Simulation summary

r2SCAN + spin-orbit coupling run on trigonal ordered Ge0.5Si0.5O2 (P3_121), CB electrons finished: Seebeck coefficient α for a doping density of 1e+18/cm³ at 900 K = -544 uV/K, Seebeck coefficient α for a doping density of 1e+19/cm³ at 900 K = -348 uV/K, Seebeck coefficient α for a doping density of 1e+20/cm³ at 900 K = -164 uV/K
HSE06 + spin-orbit coupling run on monoclinic Sr3Si2P4 (C2/c), CB electrons finished: Seebeck coefficient α for a doping density of 1e+18/cm³ at 900 K = -610 uV/K, Seebeck coefficient α for a doping density of 1e+19/cm³ at 900 K = -414 uV/K, Seebeck coefficient α for a doping density of 1e+20/cm³ at 900 K = -231 uV/K, Seebeck coefficient α for a doping density of 1e+21/cm³ at 900 K = -87 uV/K
HSE06 + spin-orbit coupling run on orthorhombic mercuric oxide, CB electrons finished: Seebeck coefficient α for a doping density of 1e+18/cm³ at 900 K = -678 uV/K, Seebeck coefficient α for a doping density of 1e+19/cm³ at 900 K = -480 uV/K, Seebeck coefficient α for a doping density of 1e+20/cm³ at 900 K = -282 uV/K, Seebeck coefficient α for a doping density of 1e+21/cm³ at 900 K = -92 uV/K
r2SCAN + spin-orbit coupling run on tetragonal AgHg2GaS4 (I-42m), CB electrons (remark: The undoped crystal's own electrons and holes change the coefficient by 10 μV/K or more up to 10¹⁸ per cm³ at 900 K, and the second set's often at heavier doping and lower temperature too. Those values hang on the gap, and on giving electrons and holes the same relaxation time. r2SCAN usually makes a gap too narrow. HSE06 gives these bands a gap of 1.20 eV) finished: Seebeck coefficient α for a doping density of 1e+18/cm³ at 900 K = -229 uV/K, Seebeck coefficient α for a doping density of 1e+19/cm³ at 900 K = -171 uV/K, Seebeck coefficient α for a doping density of 1e+20/cm³ at 900 K = -67 uV/K
r2SCAN + spin-orbit coupling run on monoclinic lithium monoarsenide (LiAs) (P2_1/c), CB electrons (remark: The undoped crystal's own electrons and holes change the coefficient by 10 μV/K or more up to 10¹⁸ per cm³ at 600 K and up to 10¹⁹ at 900 K, and the second set's often at heavier doping and lower temperature too. Those values hang on the gap, and on giving electrons and holes the same relaxation time. r2SCAN usually makes a gap too narrow. HSE06 gives these bands a gap of 0.98 eV) finished: Seebeck coefficient α for a doping density of 1e+18/cm³ at 900 K = -60 uV/K, Seebeck coefficient α for a doping density of 1e+19/cm³ at 900 K = -412 uV/K, Seebeck coefficient α for a doping density of 1e+20/cm³ at 900 K = -265 uV/K, Seebeck coefficient α for a doping density of 1e+21/cm³ at 900 K = -116 uV/K
HSE06 + spin-orbit coupling run on calcium metaborate(I), CB electrons finished: Seebeck coefficient α for a doping density of 1e+18/cm³ at 900 K = -557 uV/K, Seebeck coefficient α for a doping density of 1e+19/cm³ at 900 K = -360 uV/K, Seebeck coefficient α for a doping density of 1e+20/cm³ at 900 K = -175 uV/K
HSE06 + spin-orbit coupling run on Ca[B(OH)4]2·2H2O (P2/c), holes finished: Seebeck coefficient α for a doping density of 1e+18/cm³ at 900 K = 833 uV/K, Seebeck coefficient α for a doping density of 1e+19/cm³ at 900 K = 635 uV/K, Seebeck coefficient α for a doping density of 1e+20/cm³ at 900 K = 437 uV/K, Seebeck coefficient α for a doping density of 1e+21/cm³ at 900 K = 241 uV/K
HSE06 + spin-orbit coupling run on tetragonal Cu2InBS4 (I-4), CB electrons finished: Seebeck coefficient α for a doping density of 1e+18/cm³ at 900 K = -472 uV/K, Seebeck coefficient α for a doping density of 1e+19/cm³ at 900 K = -279 uV/K, Seebeck coefficient α for a doping density of 1e+20/cm³ at 900 K = -128 uV/K